crystal & symmetry & system & theory & remark & result & lab value \\
\hline
Sc6(CN2)3N4 & C2/m & - & r²SCAN & - & E_form -1.36 eV/atom & - \\
LiPr2Ni2 & P4/mbm & - & r²SCAN & 4f moments left out & net magnetization 0.00 Bohr magnetons per atom & - \\
(122)-oriented orthorhombic Na3AuO2 surface & Ibam & - & r²SCAN & may be polar & E_surf 0.68 J/m² & - \\
rhombohedral Sb2Te2S & R-3m & - & r²SCAN+rVV10 & - & mean atomic volume 30.1 Å^3/atom & - \\
(110)-oriented orthorhombic B6AsP5 surface & C222 & - & r²SCAN & - & E_surf 1.98 J/m² & - \\
MgO & I-43m & - & r²SCAN0 & - & E_form -2.28 eV/atom & MgO (periclase, Fm-3m): formation enthalpy -601.7 kJ/mol (298 K, coarse crystals) \\
trigonal GaWTe3 & P3 & - & HSE06 & - & calculated smallest direct gap 1.44 eV; calculated SOC-corrected band gap 0.99 eV & - \\
(311)-oriented cubic Ta3Cr3C surface & Fd-3m & spin-restricted & r²SCAN & - & E_surf 3.53 J/m² & - \\
ZrRuTe & F-43m & start: r²SCAN & GW (G0W0 from r²SCAN) & - & calculated bandgap energy 1.39 eV & - \\
spinel LiNi2O4 & - & - & r²SCAN & - & E_form -1.32 eV/atom & - \\
hexagonal Pr(SeH)Se & P63/m & - & HSE06 & 4f levels left out & calculated smallest direct gap 1.51 eV & - \\
rhombohedral Y2AlRh2F15 & R-3c & - & r²SCAN & - & calculated bandgap energy 2.00 eV & - \\